Formula  Space group  Case  Theory  Result
Mg4 Se1 Te3  #8  (010) surface plane, 4.5 Å film  DFT-PBE  mean distance to the nearest neighbour 2.635 Å; distance between the film's outermost nuclei 3.111 Å; shortest distance between two atoms 2.522 Å
Al1 Co1  #166  (10-10) surface plane, 3.9 Å film  DFT-PBEsol  mean distance to the nearest neighbour 2.349 Å; distance between the film's outermost nuclei 2.700 Å; shortest distance between two atoms 2.321 Å
C6 Ta5 V1  #12  (100) surface plane, 13.2 Å film  DFT (LDA)  mean distance to the nearest neighbour 2.119 Å; distance between the film's outermost nuclei 11.05 Å; shortest distance between two atoms 2.027 Å
S1 Ti1  #187  (11-20) surface plane, 6.5 Å film  DFT-PBE  mean distance to the nearest neighbour 2.413 Å; distance between the film's outermost nuclei 5.307 Å; shortest distance between two atoms 2.387 Å
Se1 Te1 Zn2  #156  (11-20) surface plane, 4.1 Å film  DFT-PBEsol  mean distance to the nearest neighbour 2.418 Å; distance between the film's outermost nuclei 2.757 Å; shortest distance between two atoms 2.368 Å
Pb1 Sc1 Y1  #139  (100) surface plane, 6.7 Å film  DFT-PBE  mean distance to the nearest neighbour 3.140 Å; distance between the film's outermost nuclei 4.886 Å; shortest distance between two atoms 3.094 Å
K4ZnCSe  R3m  (11-20) surface, 11.1 Å film  DFT-PBE  mean distance to the nearest neighbour 2.595 Å; distance between the film's outermost nuclei 8.865 Å; shortest distance between two atoms 1.850 Å
Si2 W1  -  (110) film, about 11 Å thick, with Mo for the outermost W  DFT-PBEsol  mean distance to the nearest neighbour 2.540 Å; height between the outermost atoms 9.084 Å; distance from a replaced site to the nearest atom of the rest of the film 2.498 Å
marcasite-type RuTe2  #58  (010) surface plane, 12.8 Å film  DFT-PBEsol  mean distance to the nearest neighbour 2.575 Å; distance between the film's outermost nuclei 11.34 Å; shortest distance between two atoms 2.490 Å
W3Mo2  C2/m  (001) surface, 10.0 Å film  DFT-r2SCAN  mean distance to the nearest neighbour 2.648 Å; distance between the film's outermost nuclei 8.631 Å; shortest distance between two atoms 2.581 Å
wurtzite InSb  #186  (10-10) surface plane, 8.0 Å film  DFT-PBEsol  mean distance to the nearest neighbour 2.791 Å; distance between the film's outermost nuclei 5.959 Å; shortest distance between two atoms 2.757 Å
C1 Mg2 O1 Sr1  -  (11-20) film, about 8 Å thick (on the ordered crystal's own axes), with Ca for the outermost Sr  DFT-PBEsol  mean distance to the nearest neighbour 2.129 Å; height between the outermost atoms 6.058 Å; distance from a replaced site to the nearest atom of the rest of the film 2.295 Å
Co2 Fe1  #164  (0001) surface plane, 6.2 Å film  DFT-PBE  mean distance to the nearest neighbour 2.487 Å; distance between the film's outermost nuclei 4.040 Å; shortest distance between two atoms 2.487 Å
Cu5 Pt1  #12  (100) surface plane, 5.2 Å film  DFT-r2SCAN  mean distance to the nearest neighbour 2.493 Å; distance between the film's outermost nuclei 3.427 Å; shortest distance between two atoms 2.469 Å
PbFCl-type SrFBr  -  (100) surface plane, 8.3 Å film  DFT-r2SCAN  mean distance to the nearest neighbour 2.662 Å; distance between the film's outermost nuclei 6.653 Å; shortest distance between two atoms 2.403 Å
Br1 I1 Ni1  #160  sheet, 2 layers  rev-vdW-DF2  mean distance to the nearest neighbour 2.615 Å; height between the outermost atoms 9.217 Å; mean spacing of the layers 6.295 Å